First-principles data

[LAK on r2SCAN geometries] amorphous gallium zinc oxide with an atomic Ga:Zn ratio of 5:1, O atom (bonded to 2 Ga and 1 Zn at 1.83 to 2.07 Å), defect-free quenched configuration #3 (remark: such values missed their lab check; a learned potential made the glass): NQCC C_Q for ¹⁷O = 4.42 MHz
[PBEsol + a Boltzmann size-effect model] MoPt2-type Pt2W, orientation-averaged, single crystal, diffuse surface scattering (p = 0) (remark: not checked against measurements; its bulk resistivity comes from a calculation that missed its lab check): resistivity of a 5 nm wide square wire at 295 K = 44.5 μΩ cm, resistivity of a 10 nm wide square wire at 295 K = 31.7 μΩ cm, resistivity of a 20 nm wide square wire at 295 K = 25.2 μΩ cm, resistivity of a 50 nm wide square wire at 295 K = 21.5 μΩ cm
[DD-PBE0 on HSE06 geometries] baddeleyite-type hafnium(IV) oxide, Sr–F complex (Sr_Hf–F_O), charge 0, spin 1/2, on the O site with 3 Hf at a mean 2.08 Å, about C1 symmetry, nucleus: Sr with 1 F at 2.30 Å and 6 O at 2.31 to 2.47 Å, part of the defect, 2.37 Å from the atom with the most spin (remark: this charge is never the stable one; the isotropic part lacks core polarization): isotropic ⁸⁷Sr hyperfine coupling constant = -17.6 MHz, ⁸⁷Sr anisotropic hyperfine coupling b (A∥ = a + 2b) = -5.64 MHz
[r2SCAN] amorphous gallium zinc oxide with an atomic Ga:Zn ratio of 1:5, Zn atom (bonded to 4 O; 3.79 Å from the defect) at interstitial H (charge -1; as H on metal; nearest metals Zn at 1.7 Å, Ga at 1.8 Å, Zn at 2.2 Å, Zn at 3.0 Å and Zn at 3.1 Å) (remark: such values missed their lab check; a learned potential made the glass; usually not the lowest form at this charge): C_Q(⁶⁷Zn) = -14.8 MHz, asymmetry ηQ of the quadrupole coupling tensor = 0.83
[PBEsol on r2SCAN geometries] an extra Rh atom in amorphous MgSiO3, charge 0, mean over cells (remark: not checked against measurements; a learned potential made the glass): energy barrier to migrate 10 Å from the most stable site = 1.50 eV
[r2SCAN with HSE06 band edges + a polaron self-interaction correction] zinc-blende cadmium monosulfide, K at the Cd position, at chemical potentials of 0 eV (K) and 0 eV (Cd) with respect to the elemental reference phases (remark: not checked against measurements): defect formation energy at the valence band maximum (q = 0) = 1.22 eV
[rev-vdW-DF2] surface reaction CH3CH2I(ads) → CH2CH2I(ads) + H(ads) on Cp-covered Mo(110) (2.3 Cp nm⁻²), 1.75 nm² of surface per periodic cell (remark: the saddle is mainly another motion than the bond's breaking; further bonds break past the saddle): breaking C-H bond distance at the TS = 1.16 Å, modulus of the imaginary harmonic frequency of the transition structure on a rigid slab = 57 cm^-1, q_Bader(ads) at the TS = -0.42 e, ZPVE correction to the forward barrier height = -0.08 eV
[HSE06] β-trisilicon tetranitride, Rh at the Si position, charge -2, spin 3/2, about Cs symmetry, nucleus: N with 3 Si at 1.71 to 1.74 Å, 4.53 Å from the atom with the most spin: principal component of A(¹⁴N) with the smallest absolute value = 1.02 MHz, ¹⁴N principal hyperfine coupling constant (middle by magnitude) = 1.03 MHz, largest-magnitude principal component of the nitrogen-14 hyperfine interaction = 1.70 MHz, core spin-polarisation contribution to the ¹⁴N Fermi contact term = -0.16 MHz
[binary-encounter-Bethe (BEB) theory on G0W0 levels//ωB97X-D3(BJ)] gaseous GaMeBr2, name: dibromo(methyl)gallium (remark: not checked against measurements): total cross section for ionization by electron impact at 12 eV = 0.634 Å², total cross section for ionization by electron impact at 15 eV = 2.84 Å², total cross section for ionization by electron impact at 20 eV = 6.50 Å², total cross section for ionization by electron impact at 30 eV = 10.9 Å², total cross section for ionization by electron impact at 50 eV = 14.0 Å², total cross section for ionization by electron impact at 70 eV = 14.4 Å²
[r2SCAN molecular dynamics] MoS2, recoiling S atom, 2H polytype, bonded to 3 Mo, 150-atom cell at 0 K, at r2SCAN+rVV10's lattice, kicked about 3° off [10-10], 65° from pointing at a bonded neighbour, on a line that passes 1.4 Å from the Mo atom 3.7 Å ahead (remark: not checked against measurements; from the kinematics of one head-on collision with a free atom): E_min of Xe ions to transfer Ed (any surviving defect) = 23.8 eV, minimum electron kinetic energy to reach the recoil threshold for any residual lattice damage = 185 keV
[PBE0-D3(BJ) on r2SCAN+rVV10 geometries] a-SiC:H with 42 at.% H (modeled as Si40C44H60), reaction Si-H + CH3OH → Si-OCH3 + H2 of one molecule with one Si-H bond, at one 1.49 Å Si–H bond selected for a low transition-state energy, attacked Si coordinated by 1 H and 3 C, leaving H by 1 Si (remark: barely checked against measurements; the glass is a bond-switching model; probably about 0.2 eV too low, to judge by coupled cluster on molecules): reaction barrier measured from the free molecule and the empty glass = 1.13 eV, activation barrier ΔE‡ referenced to the molecule's most stable precursor state at the bond = 1.54 eV
[RPBE//r2SCAN+rVV10] LiF surface with (100) orientation, ligand transfer F* + SiI(CH3)3 → I* + SiF(CH3)3, which hands I to a top Li atom (originally bonded to 5 F), simulation cell with a 1.18 nm² cross-section parallel to the surface (remark: not checked against measurements; the product has a lower form): ΔEr from isolated reactants to desorbed products = 0.96 eV, reaction energy of the product desorption step = 0.02 eV
[binary-encounter-Bethe (BEB) theory on G0W0 levels//ωB97X-D3(BJ)] gaseous InMe2(CH2Ph), name: (benzyl)dimethylindium (remark: not checked against measurements): electron energy E_max at peak ionization cross section = 71 eV
[PBEsol] perovskite-type CaTiO3 in which neodymium replaces 1 of the calcium atoms and aluminum replaces 1 of the titanium atoms in 8 formula units, one SQS realization, zero-stress geometry, s.g. P1, a ≤ b ≤ c in pseudocubic notation (remark: not checked against measurements; the perovskite cell's tilts and polarity may come from its cation order; the cell is polar, so this may be a frozen ferroelectric's response; includes local shifts around the defects): polarization estimated from nominal ionic charges = 4.7 μC/cm2
[r2SCAN+rVV10] free-standing Hf0.5Zr0.5O2 slab (parent phase: non-polar orthorhombic Pbcn, orientation: (101), cation layers: 8), orientation given in the axes of a 4.9 × 5.7 × 5.2 Å cell, Hf planes alternating with Zr planes, 2 H2O per surface, in-plane cell area 41 Å² (remark: not checked against measurements; it may have no barrier to the lower form; sensitive to the arrangement of H; only metastable; the k-mesh can miss a band edge): ionization energy (IE) on the side with the higher vacuum energy = 6.99 eV, depth of the valence band maximum below the lower of the two surface vacuum levels = 6.87 eV, electron affinity (E_vac − EC), higher-E_vac face = 1.93 eV, EEA on the low-vacuum-level side of the slab = 1.80 eV, calculated electronic band gap (counting any surface states) = 5.06 eV
[HSE06] θ-aluminum(III) oxide, N–N complex (N_O–N_O), ground-state configuration in each charge state (remark: the pair may not be bound; not checked against measurements): relaxation volume in charge state -2 with the Fermi level at the valence band maximum = 7.8 Å³, relaxation volume in charge state -2 with the Fermi level at the conduction band minimum = -6.8 Å³, linear strain dependence of the formation energy under in-plane biaxial tension on (001), defect charge -2, Fermi level pinned at the valence band edge = -165 meV/%, slope of defect formation energy vs. tensile strain, uniaxial stress along [100], charge -2, Fermi level at the valence band edge = -53 meV/%
[r2SCAN+rVV10] GaN:Li,Si (8.33 and 16.7 cat%, respectively), layered hexagonal structure with the layers fixed flat, 0 GPa, Ga36Si8Li4N48 quasirandom supercell, single configuration: effective coordination number of Ga = 3.7, average first-shell bond length of Ga = 1.938 Å, effective coordination number of Si = 4.1, average first-shell bond length of Si = 1.817 Å, effective coordination number of Li = 4.1, average first-shell bond length of Li = 2.028 Å
[PBEsol at r2SCAN's lattice] cuprite (red copper oxide), H interstitial defect, charge 0, D2d symmetry, local vibrational mode: the highest of 2 found about its light atoms: harm. freq. = 1098 cm^-1
[r2SCAN+rVV10] Ta(NMe2)5 adsorbed on hydroxylated wurtzite ZnO(0001), with 5.6 bridging OH per nm², 0.92 intact molecules per nm² (remark: not checked against measurements; the slab has an unscreened polarization field; a bond of the surface opens): E_slab+ads − E_slab − E_ads,free = -2.24 eV
[r2SCAN on HSE06 geometries] germanium, Mn interstitial defect, at the measured lattice, charge +1, spin 2, about C3v symmetry, nucleus: Ge with 4 Ge at 2.43 to 2.51 Å and 1 Mn at 2.59 Å, 2.59 Å from the atom with the most spin, mean of 3 alike: spin-up minus spin-down electron count in the atom's Voronoi cell = 0.023 electrons
[r2SCAN+rVV10] one adsorbed W atom on an Mg(0001) substrate: shortest distance to an Mg atom at the transition state of the lowest-barrier hop = 2.77 Å, vertical distance above the clean surface's outermost atom at the saddle of the minimum-barrier hop = 1.90 Å, magnitude of the Hirshfeld atomic spin population N↑ − N↓ of the adatom at the easiest hop's saddle point = 4.32 Bohr magnetons
[HSE06] 4H-carborundum, Mg–F complex (Mg_Si–F_C), 4H polytype, charge 0, spin 1/2, on the hexagonal site of C and the quasi-cubic site of Si, about C1 symmetry, nucleus: Si with 4 C at 1.87 to 1.89 Å, 2.92 Å from the atom with the most spin (remark: this charge is never the stable one; the isotropic part lacks core polarization): isotropic HFCC of ²⁹Si = -29.3 MHz, axial component b of the ²⁹Si hyperfine tensor (A∥ = a + 2b) = -2.51 MHz
[RPBE] interstitial B at the Σ5 (310)[001] STGB in CaF2-type NiSi2, one solute per 0.92 nm² of boundary area (remark: not checked against measurements; on the faces it's nearly two separate defects; the fracture surfaces are metastable; the cut leaves faces that lie above the crystal's plain ones): Δ(2γ_int) per solute atom in the Rice-Wang model, solute at its most stable site on either fracture surface (negative = embrittling) = -0.15 eV
[ωB97M-V//r2SCAN+rVV10] Si0.5Ge0.5(100), each dimer Si-OH/Ge-H, with the orientation alternating between the two sides of the row, reaction O-H* + InMe3 → O-InMe2* + CH4 (first ligand exchange), cell cross-section 1.22 nm² parallel to the surface (remark: r2SCAN+rVV10 missed its lab check on barriers; one random arrangement of the alloy): activation energy from the adsorbed state = 0.95 eV, apparent activation energy (TS relative to the separated reactants) = -0.11 eV, Eb,rev referenced to the adsorbed products = 1.48 eV